Simulation summary

Task: estimate the PBEsol, Reuss's bound at 300 K result for rhombohedral DyMg5CuAg3 in R3m, no. 160.
Answer: BR (300 K, PBEsol) 57.7 GPa

Q: What does r²SCAN give for cubic K2TiTeO6 in Fm-3m, no. 225?
A: The average volume per atom is 11.9 Å3/atom.